DFT results

| Formula | Case | Theory | Remark | Result |
|---|---|---|---|---|
| freestanding (111)-oriented ZrO2 thin film 5 cation layers thick, cut from the ferroelectric orthorhombic Pca2_1 phase | top and bottom surfaces each with 1 adsorbed HF per 46 Å² cell, polar direction c | one-shot HSE06 on r2SCAN+rVV10 orbitals and geometries | not checked against measurements; includes the effect of the field from its faces' net charge; it may have no barrier to the lower form; only metastable | slab energy in excess of the bulk crystal and free HF at 0 K, divided by the total area of both surfaces 0.588 J m-2; energy above the monoclinic bulk (space group P21/c), with HF referenced to the free molecule at 0 K 230.3 meV per cation; reaction energy per HF taken up by the bare film (negative if exothermic) -1.877 eV |
| amorphous fluorinated silicon oxide (SiOF) with 7 at.% fluorine (simulation cell Si36F8O68) | reaction Si-O + H2 → Si-H + H-O of one molecule with one Si-O bond, scission of a representative 1.62 Å bond, with 4 O around the attacked silicon and 2 Si subtending 128° at the leaving oxygen | PBE0-D3(BJ) on r2SCAN+rVV10 geometries | the glass is a bond-switching model | computed Γ-point band gap of the cell before the molecule is introduced 8.47 eV; computed Γ-point electronic gap of the cell in the initial state (molecule in place, not yet reacted) 8.52 eV; computed zone-centre energy gap of the cell at the product geometry 8.10 eV |
| HfO2 with the monoclinic P21/c structure, Gd acceptors on 6.25% of the cation sublattice, O-site vacancies (1.56%) providing charge compensation | epitaxial constraint: polar phase (001), biaxial strain -1%, orientation of lowest energy for this phase, 1 SQS, Hf30Gd2O63 | r2SCAN+rVV10 | not checked against measurements | pseudocubic lattice parameter, shortest axis 4.986 Å; second-longest pseudocubic lattice parameter 5.198 Å; length of the longest pseudocubic cell edge 5.326 Å |
| hydrogenated amorphous silicon carbonitride (SiCN:H) with 21% H (modelled as Si46N32C26H28) | one H2O molecule | PBE0-D3(BJ) on r2SCAN+rVV10 geometries | not checked against measurements; the glass is a bond-switching model; for the intact gas, which may also react with the glass; may be too low, as a cell with no path isn't counted; in some cells a lower path may be missing | median permeation barrier over 4 cells (highest point on the lowest-barrier path through the glass, relative to the free gas) 0.88 eV; median diffusion activation energy ED (4 cells, maximum along the most favourable pathway through the glass, measured from the most stable site) 1.56 eV |
| the reaction AlF2* → AlF* + F* on Al-terminated γ-TiAl(110) | - | harmonic transition-state theory on r2SCAN+rVV10//rev-vdW-DF2 | the same calculation in rev-vdW-DF2 missed its lab check on barriers; the slab's lower magnetic state isn't used | 200 °C forward rate constant, log10(k/s⁻¹) 5.5; 300 °C forward rate constant, log10(k/s⁻¹) 6.9; 400 °C forward rate constant, log10(k/s⁻¹) 7.8; log10 kb (s⁻¹ per site, unit coverages) at 300 °C 10.7 |
| amorphous SiO2 with 4.1 OH per nm², carrying the product of O-H* + RuCp2 → O-Ru(C5H5)* + CpH | reaction Ru(C5H5)* + H2 → RuH(C5H5)* + H* (with that H on an atom that held the fragment), 1.45 nm² periodic slab, gas held at 10 Pa | transition-state theory on ωB97M-V//r2SCAN+rVV10 | not checked against measurements; one patch of a glass that a learned potential made; the precursor's own reaction is doubtful; the product can fall back, so it assumes a further step that takes 1 s; the slab has a lower form | log10 of the net turnover frequency in s⁻¹ at 150 °C, neglecting competing reactions -17.0; log10 of the net turnover frequency in s⁻¹ at 250 °C, neglecting competing reactions -15.8; log10 of the net turnover frequency in s⁻¹ at 350 °C, neglecting competing reactions -15.0; log10 of the net turnover frequency in s⁻¹ at 450 °C, neglecting competing reactions -14.4 |
| reaction NHNH* → 2 NH* on Mo/N-terminated β-Mo2N(001) | - | harmonic transition-state theory on RPBE//rev-vdW-DF2 | - | 200 °C forward rate constant, log10(k/s⁻¹) 2.2; 300 °C forward rate constant, log10(k/s⁻¹) 4.2; 400 °C forward rate constant, log10(k/s⁻¹) 5.7; log10 kb (s⁻¹ per site, unit coverages) at 300 °C -8.3; base-10 logarithm of the reactive sticking coefficient at 300 °C 0.0 |
| an isolated pair of neutral Re and Pt atoms | lowest electronic state found, relative to the separate atoms | scalar-relativistic Hartree-Fock | not checked against measurements | interaction energy at a separation of 0.45 Å 7692.2 eV; interaction energy at a separation of 0.5 Å 5388.7 eV; interaction energy at a separation of 0.6 Å 2734.8 eV; interaction energy at a separation of 0.7 Å 1502.7 eV; interaction energy at a separation of 0.8 Å 862.0 eV; interaction energy at a separation of 0.9 Å 508.8 eV |
| 8-formula-unit perovskite SrHfO3 cell containing 2 Al in place of Hf and 1 vacant O site | lowest arrangement found, stress-free, space group Amm2, pseudocubic axes a ≤ b ≤ c | DFT (PBEsol) | not checked against measurements; includes local shifts around the defects | average a-axis polar displacement of hafnium atoms 0.005 Å; b component of the average Hf polar displacement 0.005 Å; average polar displacement of Hf along c 0.000 Å; P_ionic from formal oxidation states 0.6 μC cm⁻² |
| step in which adsorbed Al(CH3)2Cl and adsorbed TaI5 react to give adsorbed Al(CH3)2ClI and adsorbed TaI4 on Al-terminated Al3Ta(110) | - | harmonic transition-state theory on RPBE//rev-vdW-DF2 | close to its periodic image, so may depend on the cell's size; further bonds break past the saddle | log10 of the forward rate constant in s⁻¹ at 200 °C, per site at unit coverages -1.1; log10 of the forward rate constant in s⁻¹ at 300 °C, per site at unit coverages 1.1; log10 of the forward rate constant in s⁻¹ at 400 °C, per site at unit coverages 2.7; log10 kb (s⁻¹ per site, unit coverages) at 300 °C -10.2 |
| Ga(OH)2(H2O)-AsH2 + H2O2 reaction in water (Ga–As bond oxidation, cluster model of GaAs) | no further explicit waters, etchant at 1 mol/L, an alternative to the lowest path found, multistep oxidation | ωB97M-V/SMD//B3LYP-D4 | this method missed its lab check; probably too high, as this functional overestimates saddles with a long O-O bond; the metal has fewer neighbors than in many solids, so may react far more easily than its film; the metal may hold too few waters; ωB97M-V's barriers on metals are below measured ones | Gibbs free energy barrier at 25 °C (largest rise from the reactants or any preceding minimum) 127.1 kJ/mol |
| gaseous Nb(OH)3 | name: trihydroxoniobium | B2GP-PLYP-D3(BJ)//ωB97X-D3(BJ) | not checked against measurements; a ground state's spin is unsure | vertical ionization energy 6.29 eV; adiabatic ionization energy 6.24 eV |